Computed values

crystal & space group & functional & magnetic moment per atom [Bohr magnetons per atom] \\
\hline
MgCu$_2$Zn$_3$O$_6$ & R3 & PBE & 0.17 \\